{"compound": "Ge2Ga2Te5", "space_group": "P-3m1", "method": "rev-vdW-DF2", "V/N [Å³/atom]": 27.1}
{"compound": "K2CdZnAs2", "space_group": "P-6m2, hexagonal", "method": "DFT (PBEsol)", "lowest optical-branch frequency at the BZ center (negative for an imaginary mode) [1/cm]": 42.60}
{"compound": "InAlPBi", "space_group": "R3m", "method": "PET-MAD-S 1.6 (machine-learned potential)", "elastic constant C44 [GPa]": 22.83, "polycrystalline Poisson's ratio ν (Hill average)": 0.309, "polycrystalline P-wave velocity [km/s]": 3.828, "speed of sound (shear waves, polycrystal) [km/s]": 2.014, "θD from elastic constants [K]": 219.6}
{"compound": "ScInN2", "space_group": "Cmmm, orthorhombic", "method": "PET-OMat-S (machine-learned potential)", "V/N [Å³/atom]": 12.3}
{"compound": "HfNbGe4", "space_group": "F222, orthorhombic", "system": "(001) biaxial strain, ε = -1.5%", "method": "DFT (PBE)", "computed band gap [eV]": 0.00}
{"compound": "Sn2CSi5", "space_group": "Pm, monoclinic", "method": "DFT (PBE)", "average distance from the C site to its 4 nearest neighbors [Å]": 2.113}
{"compound": "cubic potassium hexachlorostannate(IV)", "space_group": "Fm-3m, cubic", "system": "(001)-plane biaxial strain: +2.25%, cell clamped out of plane", "method": "HSE06 hybrid DFT", "computed band gap [eV]": 3.82}
{"compound": "WMoSe3Te", "space_group": "P3m1", "system": "at 4.5 GPa", "method": "PET-OMat-S+D3(BJ) (machine-learned potential)", "V/N [Å³/atom]": 19.6}
{"compound": "Co2PtNiP2", "space_group": "P-62m", "method": "SevenNet-l3i5 (machine-learned potential)", "remark": "without LO-TO splitting", "highest optical phonon frequency at Γ [1/cm]": 470}
{"compound": "In5AlP6", "space_group": "P-4m2", "method": "DFT-LDA", "remark": "doubtful: the result may owe much to the strain of another method's geometry", "CBM effective mass [m₀]": 0.07}
{"compound": "BaPbO2", "space_group": "R-3m, rhombohedral", "method": "PBE+D3(BJ)", "remark": "without LO-TO splitting", "highest optical phonon frequency at Γ [1/cm]": 492}
{"compound": "Ge2O3H2", "space_group": "R-3, rhombohedral", "system": "strained +0.75% in shear between [11-20] and [1-100]", "method": "r2SCAN+D3(BJ)", "CBM effective mass [m₀]": 0.88}
{"compound": "Ti2WMoAl12", "space_group": "I4/mmm, tetragonal", "method": "EAM (force field)", "remark": "doubtful: it relaxed to a cell whose proportions differ from the given one's by over 8%", "B0 [GPa]": 65}
{"compound": "Ru3Ir", "space_group": "Pmm2", "method": "revTPSS", "DOS within ~0.2 eV of EF [states/eV per atom]": 0.813, "average band velocity magnitude at EF [10⁵ m/s]": 5.771}
{"compound": "tungsten disulphide", "system": "2D sheet, +1.5% uniaxial strain along the shortest lattice vector", "method": "DFT (PBE)", "remark": "without LO-TO splitting", "highest optical phonon frequency at Γ [1/cm]": 423}
{"compound": "CsRbAgInI6", "space_group": "F-43m", "method": "PET-MAD-S 1.6 (machine-learned potential)", "lowest optical-branch frequency at the BZ center (negative for an imaginary mode) [1/cm]": 27.28}
{"compound": "Cd3Be3S5Te", "space_group": "P3m1", "method": "PET-OMat-S (machine-learned potential)", "formation energy from the elements [eV per atom]": -0.60}
{"compound": "BaSrCaMgSi2O8", "space_group": "P3m1, trigonal", "system": "under uniaxial strain of +1.5% in the [0001] direction", "method": "DFT (PBE)", "remark": "doubtful", "orientationally averaged effective hole mass (harmonic average) [m₀]": 2.872}
{"compound": "PtIrSi2", "space_group": "Pmn21, orthorhombic", "method": "DFT (PBE)", "DOS within ~0.2 eV of EF [states/eV per atom]": 0.145}
{"compound": "lanthanum sesquiselenide", "space_group": "R-3m, rhombohedral", "method": "DFT-LDA", "B0 [GPa]": 29}
{"compound": "SiGe", "space_group": "R-3m, rhombohedral", "method": "HSE06@PBE", "computed min. direct gap [eV]": 1.408}
{"compound": "SnSiO4", "space_group": "P-421m, tetragonal", "system": "(001)-plane biaxial strain: +1.5%, cell clamped out of plane", "method": "DFT (PBE)", "orientationally averaged effective hole mass (harmonic average) [m₀]": 1.645, "energy difference ΔE with respect to the unstrained lattice [meV atom⁻¹]": 4.901, "mean biaxial stress (tension positive) [GPa]": 5.352}
{"compound": "Sn6PbSi3", "space_group": "Cm, monoclinic", "system": "-4.5% [100] uniaxial strain, lateral dimensions fixed", "method": "r2SCAN meta-GGA", "DOS within ~0.2 eV of EF [states/eV per atom]": 0.025, "energy difference ΔE with respect to the unstrained lattice [meV atom⁻¹]": 21.32, "tension-positive uniaxial stress [GPa]": -5.051}
{"compound": "Ag2Ga2SSe3", "space_group": "P3m1", "method": "PBE+D3(BJ)", "V/N [Å³/atom]": 23.3}